Within DFT-r2SCAN, Y4Au3Sn (Pmm2) is found to have an absorption of a small sphere in water (400 to 700 nm) of 27 μm²/μm³ and an absorption of a small sphere in water (700 to 1350 nm) of 6.3 μm²/μm³.

Within DFT-r2SCAN, PaTcH5 (Immm) is found to have an absorption of a small sphere in water (400 to 700 nm) of 12 μm²/μm³ and an absorption of a small sphere in water (700 to 1350 nm) of 4.2 μm²/μm³.

Within DFT-r2SCAN, La6SnGe (P4/mmm) is found to have an absorption of a small sphere in water (400 to 700 nm) of 17 μm²/μm³ and an absorption of a small sphere in water (700 to 1350 nm) of 4.7 μm²/μm³.

CuIr2Te4 (Fd-3m) was studied in DFT-r2SCAN, where its absorption of a small sphere in water (400 to 700 nm) equals 11 μm²/μm³ and its absorption of a small sphere in water (700 to 1350 nm) equals 5.7 μm²/μm³.

Within DFT-r2SCAN, Ca3Au2Zn4 (C2/m) is found to have an absorption of a small sphere in water (400 to 700 nm) of 26 μm²/μm³ and an absorption of a small sphere in water (700 to 1350 nm) of 4.7 μm²/μm³.

Within DFT-r2SCAN, CsCoOsP2 (I-4m2) is found to have an absorption of a small sphere in water (400 to 700 nm) of 16 μm²/μm³ and an absorption of a small sphere in water (700 to 1350 nm) of 3.7 μm²/μm³.

Within r²SCAN+rVV10, Y5PtTe4 (I4/mmm) is found to have an absorption of a small sphere in water (400 to 700 nm) of 13 μm²/μm³ and an absorption of a small sphere in water (700 to 1350 nm) of 16 μm²/μm³.

Within DFT-r2SCAN, Ba2Ag4Sn3Sb (P-4m2) is found to have an absorption of a small sphere in water (400 to 700 nm) of 22 μm²/μm³ and an absorption of a small sphere in water (700 to 1350 nm) of 7.9 μm²/μm³.

Within DFT-r2SCAN, HfTiSnC (P63mc) is found to have an absorption of a small sphere in water (400 to 700 nm) of 13 μm²/μm³ and an absorption of a small sphere in water (700 to 1350 nm) of 6.8 μm²/μm³.

Sc3Cu3Ge2Si (P-62m) was studied in DFT-r2SCAN, where its absorption of a small sphere in water (400 to 700 nm) equals 13 μm²/μm³ and its absorption of a small sphere in water (700 to 1350 nm) equals 4.5 μm²/μm³.

Within DFT-r2SCAN, Pd8In2Se (Immm) is found to have an absorption of a small sphere in water (400 to 700 nm) of 20 μm²/μm³ and an absorption of a small sphere in water (700 to 1350 nm) of 5.1 μm²/μm³.

Within DFT-r2SCAN, Y2HfAu6 (C2/m) is found to have an absorption of a small sphere in water (400 to 700 nm) of 18 μm²/μm³ and an absorption of a small sphere in water (700 to 1350 nm) of 6.9 μm²/μm³.

Within DFT-r2SCAN, Y3Ni2Sn7 (Cmmm) is found to have an absorption of a small sphere in water (400 to 700 nm) of 14 μm²/μm³ and an absorption of a small sphere in water (700 to 1350 nm) of 4.1 μm²/μm³.

Ta4CN (C2/m) was studied in DFT-r2SCAN, where its absorption of a small sphere in water (400 to 700 nm) equals 14 μm²/μm³ and its absorption of a small sphere in water (700 to 1350 nm) equals 6.2 μm²/μm³.

Within DFT-r2SCAN, Fe3Al2Si (P63/mmc) is found to have an absorption of a small sphere in water (400 to 700 nm) of 11 μm²/μm³ and an absorption of a small sphere in water (700 to 1350 nm) of 4.2 μm²/μm³.

BaIn6Ga2 (P4/mmm) was studied in DFT-r2SCAN, where its absorption of a small sphere in water (400 to 700 nm) equals 8.3 μm²/μm³ and its absorption of a small sphere in water (700 to 1350 nm) equals 2.4 μm²/μm³.

Sr4Pt2Zn3 (C2/m) was studied in DFT-r2SCAN, where its absorption of a small sphere in water (400 to 700 nm) equals 33 μm²/μm³ and its absorption of a small sphere in water (700 to 1350 nm) equals 6.6 μm²/μm³.

Within DFT-r2SCAN, NbMn4Al (F-43m) is found to have an absorption of a small sphere in water (400 to 700 nm) of 11 μm²/μm³ and an absorption of a small sphere in water (700 to 1350 nm) of 3.0 μm²/μm³.

Within DFT-r2SCAN, Ni6Ge2B (P-62m) is found to have an absorption of a small sphere in water (400 to 700 nm) of 15 μm²/μm³ and an absorption of a small sphere in water (700 to 1350 nm) of 5.5 μm²/μm³.

Within DFT-r2SCAN, MgIrIn (Fddd) is found to have an absorption of a small sphere in water (400 to 700 nm) of 21 μm²/μm³ and an absorption of a small sphere in water (700 to 1350 nm) of 8.3 μm²/μm³.

Within DFT-r2SCAN, NaAgF5 (C2/c) is found to have an absorption of a small sphere in water (400 to 700 nm) of 34 μm²/μm³ and an absorption of a small sphere in water (700 to 1350 nm) of 2.3 μm²/μm³.

Ta3C2P (P63/mmc) was studied in DFT-r2SCAN, where its absorption of a small sphere in water (400 to 700 nm) equals 14 μm²/μm³ and its absorption of a small sphere in water (700 to 1350 nm) equals 3.2 μm²/μm³.

Within r²SCAN+rVV10, Ba2IrNSe (P4/mmm) is found to have an absorption of a small sphere in water (400 to 700 nm) of 23 μm²/μm³ and an absorption of a small sphere in water (700 to 1350 nm) of 2.5 μm²/μm³.

SrCaSb2As2 (Pm) was studied in r²SCAN+rVV10, where its absorption of a small sphere in water (400 to 700 nm) equals 18 μm²/μm³ and its absorption of a small sphere in water (700 to 1350 nm) equals 3.4 μm²/μm³.

Ag6ZnSb (P4/mmm) was studied in DFT-r2SCAN, where its absorption of a small sphere in water (400 to 700 nm) equals 22 μm²/μm³ and its absorption of a small sphere in water (700 to 1350 nm) equals 2.4 μm²/μm³.

Mg2NiCu (Fm-3m) was studied in DFT-r2SCAN, where its absorption of a small sphere in water (400 to 700 nm) equals 17 μm²/μm³ and its absorption of a small sphere in water (700 to 1350 nm) equals 5.2 μm²/μm³.

LaPt2Si3 (I4/mmm) was studied in DFT-r2SCAN, where its absorption of a small sphere in water (400 to 700 nm) equals 14 μm²/μm³ and its absorption of a small sphere in water (700 to 1350 nm) equals 8.4 μm²/μm³.

Within DFT-r2SCAN, ZrNi9Sn2 (P4/mmm) is found to have an absorption of a small sphere in water (400 to 700 nm) of 16 μm²/μm³ and an absorption of a small sphere in water (700 to 1350 nm) of 2.9 μm²/μm³.

BaPtGa6 (P4/mmm) was studied in DFT-r2SCAN, where its absorption of a small sphere in water (400 to 700 nm) equals 15 μm²/μm³ and its absorption of a small sphere in water (700 to 1350 nm) equals 5.4 μm²/μm³.

Within DFT-r2SCAN, Sc3Ga2Al4 (C2/m) is found to have an absorption of a small sphere in water (400 to 700 nm) of 13 μm²/μm³ and an absorption of a small sphere in water (700 to 1350 nm) of 4.7 μm²/μm³.

Ag3Ga2Sn2 (P-1) was studied in DFT-r2SCAN, where its absorption of a small sphere in water (400 to 700 nm) equals 10 μm²/μm³ and its absorption of a small sphere in water (700 to 1350 nm) equals 2.9 μm²/μm³.

MnRh5S (P4/mmm) was studied in DFT-r2SCAN, where its absorption of a small sphere in water (400 to 700 nm) equals 12 μm²/μm³ and its absorption of a small sphere in water (700 to 1350 nm) equals 3.5 μm²/μm³.